As measured, GaP (cubic, F-43m) has an electron affinity of 3.8 eV. We ran HSE06@PBE on a (10-10)-oriented surface of wurtzite gallium phosphide (13.4 Å thick layer) and found that its electron affinity is 3.6 eV.

We ran PBE+D3(BJ) on an ultrathin sheet of InGaSe2 (Pm, no. 6) (2 layers thick) and found that its electron affinity is 4.4 eV.

When a (110)-oriented surface of Co2Pd (I4/mmm, no. 139) (7.5 Å thick layer) is calculated with DFT-PBE, the density of states within about 0.2 eV of the Fermi level is 1.101 states/eV per atom, the spin polarisation near the Fermi level is -69.80 % and the largest spin moment on one atom is 1.994 μB.

We ran rev-vdW-DF2 on GeSb2Se4 (R3m) (remark: doubtful: the gap is so narrow that the bands may be inverted) and found that its hole mass (harmonic mean over directions) is 0.176 m_e.

We ran DFT-PBE on a (001)-oriented film of Ni2Cu3 (roughly 13 Å in thickness, a {110} face of the cubic parent, outermost nickel substituted with iridium) and found that its work function is 5.3 eV.

When Al3GaO6 (R-3, no. 148) is calculated with DFT-PBEsol (remark: doubtful: it includes the strain energy of another functional's geometry), the energy of mixing from Al2O3 and Ga2O3 in the R-3 structure is 10.65 meV/atom.

We ran HSE06@PBE on a (110)-oriented film of cadmium telluride (~9 Å thick, outermost Te replaced by S) and found that its computed smallest direct gap is 1.561 eV.

We ran DFT-PBE on a (11-20)-oriented surface of MnFeNi (P3m1, no. 156) (6.1 Å thick layer) (remark: doubtful) and found that its work function is 4.5 eV.